Calculations on the band of the symmetric Mo-F stretch of F bonded to three Mo (one mode per cell) at the reacting site before the step F* + SiF3* → SiF4 (earlier: SiF4 dissociates at its bond to F) on bare Mo(110) (1.1 nm² cell) with rev-vdW-DF2 (remark: such values missed their lab check in r2SCAN+rVV10) yield a harmonic frequency of 398 cm⁻¹.
Calculations on a Zn atom (bonded to 4 O; 3.45 Å from the defect) at an O vacancy (charge 0; the missing O was bonded to 2 In and 1 Zn; nearest metals Zn at 1.2 Å, In at 1.9 Å, In at 2.1 Å, Zn at 3.2 Å and Zn at 3.4 Å) in amorphous ternary oxide containing indium and zinc in a mole ratio of 1 to 3 with DFT (r2SCAN) (remark: not checked against measurements; a learned potential made the glass; with the core hole its sign may differ) yield an initial-state zinc 1s core-electron binding energy minus its mean value in the film without defects of -0.12 eV and an initial-state zinc 1s core-electron binding energy minus that of the same atom without the defect of 0.02 eV.
Calculations on the gas-phase dissociation Hf(allyl)(NMe2)3 → Hf(NMe2)3 + allyl with PBE0-D3(BJ)//ωB97X-D3(BJ) (remark: not checked against measurements) yield a bond cleavage energy at 0 K of 2.86 eV.
With HSE06 on r²SCAN geometries, we obtain for an O atom (bonded to 2 Ga and 1 Zn; 3.21 Å from the defect) at an O vacancy holding one H (charge -1; as H on metal; the missing O was bonded to 2 Ga and 2 Zn; nearest metals Ga at 1.1 Å, Ga at 1.7 Å, Zn at 2.3 Å, Zn at 2.4 Å and Zn at 3.5 Å) in amorphous ternary oxide containing gallium and zinc in a mole ratio of 1 to 1 (remark: such values missed their lab check; a learned potential made the glass; metals trap two of the electrons) a ¹⁷O NMR quadrupolar coupling parameter C_Q of 5.86 MHz.
With G0W0@ωB97X-D3(BJ)//ωB97X-D3(BJ), we obtain for gaseous Sn(OH)2 (name: dihydroxotin) a binding energy of occupied level 1, counted from the highest, with levels of like energy grouped of 9.9 eV.
With RPBE ΔSCF on r²SCAN+rVV10 geometries, we obtain for a Mo atom (in Cl4Mo; bonded to 4 Cl, and to 4 Pd of the surface) of the adsorbed product of the step MoCl5 → MoCl4* + Cl* on clean (111) surface of palladium (surface concentration Γ = 0.95 nm⁻²) (remark: its lab check passed, but had no case like this; may be in another magnetic state; its calibration, in a metal, may not carry over; the product may have lower forms; less sure for a transition metal in a compound) an EB(Mo 3d5/2) (EF = 0, calibrated to one experimental line) of 228.55 eV.
Calculations on gaseous Si(SiH3)Cl3 (name: trichloro(silyl)silane) with G0W0@ωB97X-D3(BJ)//ωB97X-D3(BJ) yield a binding energy of occupied level 1, counted from the highest, with levels of like energy grouped of 10.9 eV, a binding energy of occupied level 2, counted from the highest, with levels of like energy grouped of 11.9 eV, a binding energy of occupied level 3, counted from the highest, with levels of like energy grouped of 12.2 eV, a binding energy of occupied level 4, counted from the highest, with levels of like energy grouped of 12.9 eV, a binding energy of occupied level 5, counted from the highest, with levels of like energy grouped of 13.3 eV and a binding energy of occupied level 6, counted from the highest, with levels of like energy grouped of 13.9 eV.
Calculations on F on O's site next to Sc on Hf's site in HfZrO4 (Pc) (polar orthorhombic phase, Hf and Zr in alternate (001) planes, charge -2, on the O site with 2 Zr at 2.04 to 2.16 Å and 1 Hf at 2.13 Å, atom: F with 2 Zr at 2.20 to 2.25 Å, 1 Sc at 2.27 Å and 6 O at 2.53 to 2.83 Å, part of the defect) with PBEsol ΔSCF on r²SCAN geometries (remark: such values missed their lab check, which had only other elements) yield a F 1s core-level binding energy shift relative to substitutional F on the O site in charge state +1 of -0.91 eV.
With DD-PBE0 on HSE06 geometries, we obtain for chlorine incorporated on the oxygen sublattice neighboring an interstitial hydrogen atom in baddeleyite (ZrO2) (charge +1, spin 1/2, on the O site with 3 Zr at a mean 2.09 Å, about C1 symmetry, nucleus: H with 1 O at 0.97 Å and 1 Zr at 2.39 Å, part of the defect, 2.7 Å from the atom with the most spin) (remark: this charge is never the stable one) an isotropic hyperfine constant a of the ¹H nucleus of 3.05 MHz, a ¹H dipolar hyperfine coupling T (A∥ = a_iso + 2T) of 2.91 MHz and a N↑ − N↓ in the atom's Voronoi cell of 0.038 electrons.
With TASK, we obtain for interstitial-type O defect near the boundary of non-crystalline Al2O3 on non-crystalline In3GaZn2O8 (3.6 Å into the amorphous Al2O3 from interface 1, bonded to 1 Al + 1 In + 1 O at charge +1, bonded to 3 Al at charge -2) (remark: one site in one model; the glass itself may hold the carrier; the same calculation in HSE06 missed its lab check) a thermodynamic transition level ε(0/-2) relative to the valence band maximum of amorphous In3GaZn2O8 of 0.74 eV.
Calculations on an isolated HfO2(011) slab of 5 cation layers cleaved from the bulk polar orthorhombic Pmn21 phase (indexed on a 3.4 × 5.1 × 3.8 Å cell, with 2 × (O replaced by 2 F) on each face per 43 Å² cell, faces named by its polarization as cut) with PBEsol on r²SCAN+rVV10 geometries (remark: not checked against measurements; the film left that phase as it relaxed, and what it became depends on the search; rough, as the bare film leaves this phase) yield an E(products) − E(reactants) per O replaced by 2 F when the clean slab reacts with HF and liberates H2O of -1.674 eV.
With r²SCAN ΔSCF, we obtain for a Ga atom (neighbours O at 1.84, 1.87, 1.95 and 2.31 Å; H at 1.67 Å; nearest metal Ga at 3.15 Å; 1.67 Å from the defect) at an O vacancy holding one H (charge +1; as H on metal; the missing O was bonded to 3 Ga; nearest metals Ga at 1.7 Å, Ga at 2.1 Å, Ga at 2.3 Å, Ga at 3.3 Å and Ga at 3.3 Å) in non-crystalline Ga2O3 (remark: not checked against measurements; a learned potential made the glass; without the cell's charged background, about 0.2 eV higher per unit of positive charge) a gallium 2p core-level binding energy minus its mean value in the film without defects of 0.20 eV.
Calculations on N on O's site in rhombohedral LaAlO3 (R-3c) with r²SCAN with HSE06 band edges (remark: a further charge may be stable; this method missed its lab check) yield a maximum stable charge state, q_max of 3 e and a lowest stable charge state q of -1 e.
Calculations on a single Zn adatom on monolayer WSe2 with r²SCAN+rVV10 (remark: this method missed its lab check on metal adatoms) yield an Ead, free-atom reference (negative for exothermic adsorption) of -0.182 eV.
Calculations on an interstitial oxygen atom in 2H-MoTe2 (chemical potentials referenced to the elemental phases) with hybrid DFT (HSE06) (remark: a lower state may be missing; not checked against measurements) yield a defect formation energy E^f for a mid-gap Fermi level of -0.18 eV, a q minimizing the formation energy E_f(q) at EF = Eg/2 above the VBM of 0.00 e, a formation energy at the VBM for charge state 0 of -0.18 eV and a formation energy at the VBM for charge state -1 of 0.96 eV.
Calculations on the reaction PH2* + H* → PH* + H2(g) (elimination from an adsorbed fragment; the group's H leaves with the other site's H) at two bonded surface atoms (Ge-PH2 and Ge-H) on otherwise H-terminated Si(110) (lateral cell size 1.25 nm²) with r²SCAN+rVV10 (remark: its k-points omit Γ, so the gap may be too wide) yield an E_HOMO − E_vac of the slab before the reaction step of -5.29 eV and a slab ε_LUMO referenced to the vacuum level (before reaction) of -3.25 eV.
With HISS, we obtain for O interstitial (O_i) near the interface, o-Hf0.5Zr0.5O2(100) on a-SiO2 (1.6 Å into the orthorhombic Hf0.5Zr0.5O2 from interface 2, bonded to 2 Hf + 1 O + 1 Zr at charge +2, bonded to 1 Hf + 2 Zr at charge -2) (remark: one site in one model; shallow levels aren't counted; includes a wider rearrangement of the stack; the defect moves or rebonds away from this site; its depth differs with its charge) a stable charge q for EF at the VBM of orthorhombic Hf0.5Zr0.5O2 of 2 e and a favoured charge state with the Fermi level at the conduction band edge of orthorhombic Hf0.5Zr0.5O2 of -2 e.
Calculations on interstitial-type O defect near the boundary of non-crystalline HfO2 on non-crystalline In2O3 (at a depth of 1.4 Å in amorphous In2O3 from interface 1, bonded to 2 In + 1 O for q = +2 and to 4 In for q = -2) with hybrid DFT (HSE06) (remark: one site in one model; shallow levels aren't counted; includes a wider rearrangement of the stack; the defect moves or rebonds away from this site; its depth differs with its charge) yield a lowest-formation-energy charge state with the Fermi level at the valence band edge of amorphous In2O3 of 2 e and a stable charge state at the CBM of amorphous In2O3 of -2 e.
With hybrid DFT (HSE06), we obtain for Ga on La's site in hexagonal La2O3 (P-3m1) a maximum stable charge state, q_max of 3 e and a lowest stable charge state q of -2 e.
Calculations on an O atom (bonded to 2 In and 1 Zn; to 2 In and 2 Zn without the defect; 3.37 Å from the defect) at an O vacancy (charge 0; the missing O was bonded to 2 In and 2 Zn; nearest metals Zn at 1.5 Å, In at 1.9 Å, In at 2.3 Å, Zn at 2.3 Å and Zn at 3.5 Å) in amorphous mixed oxide of indium, gallium and zinc in the atomic proportions 3:1:1 with DFT (r2SCAN) (remark: not checked against measurements; a learned potential made the glass; it may ionize in a larger cell; with the core hole its sign may differ) yield an initial-state oxygen 1s core-electron binding energy minus its mean value in the film without defects of -0.26 eV and an initial-state oxygen 1s core-electron binding energy minus that of the same atom without the defect of -0.16 eV.
Calculations on the transition state for inward diffusion of O at TiSi(210) with mixed Si/Ti termination (axes b < c < a, 1.0 O atoms/nm², between its most stable site up to 2.15 Å deep and that 2.15 to 4.3 Å deep) with rev-vdW-DF2 yield a largest host-lattice atomic displacement u_max of 0.58 Å and an energy cost of distorting the host lattice of 1.44 eV.
Calculations on substitutional bismuth neighboring substitutional sulfur in diamond cubic Si (charge 0, spin 1/2, about Cs symmetry, nucleus: Si with 4 Si at 2.34 to 2.36 Å, 5.82 Å from the atom with the most spin, mean of 2 alike) with r²SCAN on HSE06 geometries (remark: probably depends on the cell's size) yield a N↑ − N↓ in the atom's Voronoi cell of 0.006 electrons.
Calculations on gaseous AgCl(CO) (name: carbonylchlorosilver) with G0W0@ωB97X-D3(BJ)//ωB97X-D3(BJ) (remark: not checked against measurements) yield a binding energy of occupied level 1, counted from the highest, with levels of like energy grouped of 10.0 eV, a binding energy of occupied level 2, counted from the highest, with levels of like energy grouped of 10.5 eV, a binding energy of occupied level 3, counted from the highest, with levels of like energy grouped of 12.8 eV, a binding energy of occupied level 4, counted from the highest, with levels of like energy grouped of 13.3 eV, a binding energy of occupied level 5, counted from the highest, with levels of like energy grouped of 13.6 eV and a binding energy of occupied level 6, counted from the highest, with levels of like energy grouped of 17.9 eV.
With LAK ΔSCF on r²SCAN geometries, we obtain for an Al atom (bonded to 5 O at 1.79 to 2.01 Å and 1 Cl at 2.49 Å; bonded to the added Cl; 3.5 Å into the amorphous Al2O3 from the electrode's outer plane) at interstitial Cl (2.2 Å into the amorphous Al2O3 from the electrode's outer plane) in a stack of Mo(110)/a-Al2O3/Mo(110) MIM structure with 6.2 added oxygen atoms per nm² (remark: atoms' shifts narrowly missed their lab check; one small model of the interface; the stack has a lower, rebuilt form; includes a wider rearrangement of the stack; the frozen core made Al's shifts 12% off in test molecules) a ΔBE (Al 2p, same atom, with defect minus without) of -0.16 eV.